Computed values

Pb3Ge5 (Amm2), +2.25% biaxial strain parallel to (010)
functional: SCAN
density of states within about 0.2 eV of the Fermi level: 0.230 states/eV per atom

Au3Ag2 (C2/m), +2.4% equibiaxial strain in (001), other strain components zero
functional: HSE06
density of states within about 0.2 eV of the Fermi level: 0.223 states/eV per atom
energy relative to the unstrained cell: 14.81 meV/atom
mean in-plane stress, positive in tension: 5.261 GPa

Ta3TiMo2 (P4/mmm)
functional: HISS+SOC
calculated band gap: 0.0 eV

K2BaMo2O8 (R-3m)
functional: HSE06
formation energy: -2.3 eV/atom